At the PBEsol ΔSCF on r²SCAN+rVV10 geometries level, a C atom (in C6H15InN; bonded to 2 H, C and In) of reacted (3-dimethylaminopropyl)dimethylindium (split into C6H15InN (on O) and CH3 (on In)) on bare a-InGaZnO₄ (at a coverage of 0.86/nm²) (remark: its lab check passed, but had no case like this; one small patch, and a learned potential made the glass; other products may be lower) shows a C 1s BE (vs. E_vac of the adsorbate-free surface, one-point calibration to experiment) of 289.69 eV. According to ωB97M-V//ωB97X-D3(BJ), the gas-phase dissociative ionization e⁻ + Ir(C5Me5)(C2H4)2 → Ir(C2H4)2 + C5Me5⁺ + 2 e⁻ (remark: not checked against measurements) has a 0 K thermochemical threshold energy of 10.73 eV. At the r²SCAN ΔSCF on r²SCAN+rVV10 geometries level, a surface Al atom (bonded to F and 4 O, and to O of the adsorbate; 1.8 Å below the adsorbate-free surface's top heavy atom) beside intact adsorbed MeOH on Al₂O₃ (amorphous, 7.2 surface F per nm²) (at a coverage of 0.90/nm²) (remark: its lab check passed, but had no case like this; one small patch, and a learned potential made the glass; the surface is metastable, as it has a lower form; its calibration, in a metal, may not carry over) shows an Al 2p3/2 BE (vs. E_vac of the adsorbate-free surface, one-point calibration to experiment) of 81.92 eV. At the r²SCAN+rVV10 level, antipolar orthorhombic (Pbca) HfO2 with Ti on 6.25% of the cation sites (clamped to the polar phase's (111) plane at -1% biaxial strain, in its own lowest orientation, one quasi-random Hf30Ti2O64 cell) (remark: not checked against measurements) shows a smallest pseudocubic lattice constant of 4.960 Å, an intermediate-length cell edge in the pseudocubic setting of 5.017 Å and a largest of the three pseudocubic cell lengths of 5.191 Å. According to r²SCAN+rVV10 with HSE06 band edges, Wᵢ in arsenic(III) selenide in C2/m (remark: a lower state may be missing; a charge may not be stable; a further charge may be stable; this method missed its lab check) has a highest stable charge q of 5 e and a minimum stable charge state of -2 e. According to r²SCAN+rVV10, one B atom on free-standing monolayer h-BN with a single B vacancy (where it comes down on the surface) has an absolute height relative to the sheet midplane of 0.00 Å, a QTAIM charge of B of 2.26 e, a magnetic moment in the PAW sphere of B of 0.00 μB, a smallest separation between the guest boron and any nitrogen atom of the host sheet of 1.44 Å, a maximum atomic displacement Δr_max within the membrane of 0.34 Å and a net magnetic moment of 0.00 Bohr magnetons. At the PBEsol on rescaled r²SCAN geometries level, a freestanding (110) thin film (t = 0.67 nm) of molybdenum in Im3̄m (3 ML, T = 300 K, I ∥ [001]) (remark: not checked against measurements) shows a ballistic conductance per unit width of 13.3 G₀/nm, a Sharvin conductance per unit area of 1.55 ×10¹⁵ S/m², a (G_bal/A)/(G_bal/A)_bulk of 1.18 and a conductivity ratio σ/σ_bulk assuming equal, constant relaxation times of 0.973. At the r²SCAN-D4/SMD//B3LYP-D4 with no outer waters level, the reaction [Fe(H₂O)₆]³⁺ + C₆H₅N₃ ⇌ [Fe(C₆H₅N₃)(H₂O)₅]³⁺ + H₂O in aqueous solution (ligand, in any protonation state: benzotriazole) (remark: the same calculation in ωB97M-V/SMD missed its lab check; the method's mean absolute error on like measurements is 8.8 log units) shows a log10 of the stability constant at 25 °C of 1.4. At the LDA level, O-deficient monoclinic ZrO₂ (P21/c) with 3.12% of O sites vacant and uncompensated (epitaxially constrained to the polar phase's 0% biaxially strained (001) plane, in its own most stable orientation, Zr₃₂O₆₂ cell) (remark: not checked against measurements) shows a computed bandgap energy (counting any defect levels) of 0.56 eV. At the B2GP-PLYP-D3(BJ)//ωB97X-D3(BJ) level, the gas-phase dissociative electron attachment e⁻ + PMe2(NEt2) → PMe(NEt2) + CH3⁻ (remark: not checked against measurements) shows a 0 K thermochemical threshold energy of 2.89 eV. At the LAK + a wind-force scattering model level, the jump of one solute Mo atom into a neighboring W vacancy in W in Im-3m (2.74 Å jump with fractional vector 0.5, 0.5, 0.5) (remark: the same calculation in r2SCAN missed its lab check; the calculated sign isn't robust; its sign is often wrong in transition metals) shows an electron-wind parameter K = ρZ_wind for I ∥ jump vector, counted negative when the wind drives the atom along the electron flow of -63 micro-ohm cm. At the r²SCAN+rVV10 level, the reaction PH3(g) → PH2* + H* (dissociative adsorption) at the two atoms of one dimer (bare Si and bare Si) on clean Si(001)-2×1, with one P atom just under the site (2.36 nm² cell) (remark: not checked against measurements) shows a reaction energy from separated reactants to product of -2.45 eV.